crystal  system  theory  remark  result
I4/mcm Hf2Ge(112) on F-43m BeSe(110)  -  r²SCAN+rVV10  -  d_min (film–substrate) 2.27 Å; potential step due to the interface dipole -1.72 eV
Mo in place of Pt at the interface of PtSi(001) on Si(001)  0.84×10¹⁴ per cm²  r²SCAN  the Fermi level reaches a band edge; an idealized interface; this method failed its lab check  electron Schottky barrier height 0.67 eV; Schottky barrier height for holes 0.11 eV
Cmcm SnSe(010) on R-3m LiRhO2(10-14)  -  r²SCAN+rVV10 with HSE06 band edges  -  valence band offset of SnSe with respect to LiRhO2 0.98 eV; conduction band offset of SnSe with respect to LiRhO2 -1.91 eV
GaAs1−xSbx (x = 0.4375)/GaAs1−xSbx (x = 0.625) heterostructure, strained to InP (001)  -  HSE06 with spin–orbit coupling  -  conduction band offset of GaAs0.375Sb0.625 with respect to GaAs0.5625Sb0.4375 0.109 eV; valence band offset of GaAs0.5625Sb0.4375 with respect to GaAs0.375Sb0.625 -0.151 eV; theoretical band gap E_g of GaAs0.5625Sb0.4375 0.690 eV; theoretical band gap E_g of GaAs0.375Sb0.625 0.648 eV
cubic ZnTe(100) with a tetragonal AgIn5Se8(001) overlayer  -  r²SCAN+rVV10  -  work of separation 0.70 J/m²; d_min (film–substrate) 2.56 Å; potential step due to the interface dipole -0.54 eV
amorphous Si0.7Al0.3O1.85 on monolayer MoTe2  -  r²SCAN with hybrid band edges  a learned potential made the glass; this method failed its lab check  conduction band offset of Si0.7Al0.3O1.85 with respect to MoTe2 2.535 eV; valence band offset of MoTe2 with respect to Si0.7Al0.3O1.85 5.03 eV
cubic NiAl(110) with a tetragonal Mo2B(001) overlayer  -  r²SCAN+rVV10  -  work of separation 4.14 J/m²; d_min (film–substrate) 2.49 Å; V_CPD 0.03 eV
trigonal BaMg2Bi2(10-11) with an orthorhombic PbBr2(100) overlayer  -  r²SCAN+rVV10  -  work of separation 0.54 J/m²; d_min (film–substrate) 2.54 Å; potential step due to the interface dipole 1.20 eV
4H-SiC with an a-Zr0.7Ti0.3O1.45N0.36 overlayer  -  r²SCAN  a learned potential made the glass  insulator density 4.899 g cm⁻³; relative permittivity of the insulating film at optical frequencies 5.354
MoxW1−xS2 (x = 0.75)/WTe2 vdW heterojunction  -  r²SCAN+rVV10 with HSE06 band edges  this method failed a lab check: barrier for holes  valence band offset of WTe2 with respect to Mo0.75W0.25S2 1.362 eV
Cu on Ga2AsSb(110)  -  r²SCAN with HSE06 band edges  this method failed a lab check: a barrier's change between two contacts on one III–V crystal; this method failed a lab check: a barrier's change between two nitrides or other such compounds on Si or Ge  Schottky barrier to the conduction band 0.13 eV; Schottky barrier to the valence band 0.28 eV
tetragonal Sr2TiO4(001) with a B1 HoS(100) overlayer  -  r²SCAN+rVV10  -  d_min (film–substrate) 2.17 Å; potential step due to the interface dipole 1.22 eV
Sr-terminated SrHfO3(010) covered by Ir(001)  -  r²SCAN+rVV10  -  interface spacing 2.28 Å
t-ZrO2(100) with a D03 LaMg3(110) overlayer  -  r²SCAN+rVV10  -  d_min (film–substrate) 2.12 Å; potential step due to the interface dipole 1.20 eV
tetragonal GeO2(100)/cubic PbSe(100) stack  -  r²SCAN+rVV10 with HSE06 band edges  -  valence band offset of GeO2 with respect to PbSe -4.06 eV
tetragonal BaO2(001) with a rhombohedral GeSb2Te4(0001) overlayer  -  r²SCAN+rVV10  -  work of separation 0.34 J/m²; d_min (film–substrate) 3.40 Å; potential step due to the interface dipole 0.11 eV
tetragonal BiOF(001) with a cubic Sc4C3(100) overlayer  -  r²SCAN+rVV10  -  work of separation 1.64 J/m²; d_min (film–substrate) 1.95 Å; potential step due to the interface dipole -1.81 eV
YZn on β-Ga2O3(-201)  -  r²SCAN  -  interfacial energy -5.32 J/m²
PdAs2 on Ge(111)  -  r²SCAN with HSE06 band edges  this method failed its lab check  Schottky barrier to the conduction band 0.57 eV; Schottky barrier to the valence band 0.08 eV
cubic Ge(100)/tetragonal SrTiN2(001) stack  -  r²SCAN+rVV10 with HSE06 band edges  -  valence band offset of Ge with respect to SrTiN2 2.04 eV; conduction band offset of Ge with respect to SrTiN2 0.80 eV
cubic AlP(100) with a body-centered cubic Li(100) overlayer  -  r²SCAN+rVV10  -  d_min (film–substrate) 2.36 Å; potential step due to the interface dipole -1.09 eV
orthorhombic Ag2SO4(111) with a TiSi2(010) (Fddd) overlayer  -  r²SCAN+rVV10  this method failed a lab check: work of separation  work of separation 1.52 J/m²
hexagonal InGaO3(11-20) with a cubic PbS(100) overlayer  -  r²SCAN+rVV10  -  work of separation 1.38 J/m²; d_min (film–substrate) 2.42 Å; potential step due to the interface dipole -0.20 eV
Ge with an a-AlO1.09N0.27 overlayer  -  dielectric-dependent PBE0  a learned potential made the glass; this method failed its lab check  theoretical insulator band gap 5.923 eV
PtTeSe/GaGeTe vdW heterojunction  -  r²SCAN+rVV10  -  interlayer binding energy per unit area 14.26 meV/Å^2; interlayer separation 3.578 Å; interface dipole barrier 0.285 eV
crystalline Ti3Nb/a-HfO2, with 7 O/nm² at the interface  -  r²SCAN  a learned potential made the glass; this method failed its lab check  gate electrode EWF 3.813 eV
YF3(010) covered by AgMg(110)  -  r²SCAN+rVV10  -  interface spacing 2.35 Å
L12 ScRh3(100)/rhombohedral RbTmS2(10-11) contact  -  r²SCAN+rVV10 with HSE06 band edges  this method failed a lab check: a barrier's change between two metals on one substrate; 4f levels left out  Schottky barrier to the conduction band 1.36 eV; Schottky barrier to the valence band 1.82 eV
NbO(110) covered by Co(0001)  -  r²SCAN+rVV10  -  interface spacing 1.92 Å
rhombohedral BiAlO3(11-20) with a tetragonal NbAs(103) overlayer  -  r²SCAN+rVV10  -  d_min (film–substrate) 1.86 Å
orthorhombic MgTe2O5(001) with a rhombohedral GeTe(11-20) overlayer  -  r²SCAN+rVV10  -  work of separation 0.24 J/m²; d_min (film–substrate) 3.25 Å; potential step due to the interface dipole 0.16 eV
fluorite-type PtIn2(110)/cubic ScPdSb(110) contact  -  r²SCAN+rVV10 with HSE06 band edges  this method failed a lab check: a barrier's change between two metals on one substrate  Schottky barrier to the conduction band 0.45 eV; Schottky barrier to the valence band -0.05 eV